Computed values

| Crystal | Case | Method | Remark | Stable charge q for EV ≤ EF ≤ EC of Ge [e] |
|---|---|---|---|---|
| P_Ge at a Ge dangling bond with two Ge and one O back-bonds near the Ge(001)/GeO2 interface | depth in Ge = 0.8 Å, relative to interface 1 | hybrid DFT (HSE06) | one site in one model; shallow levels aren't counted | 0.00 |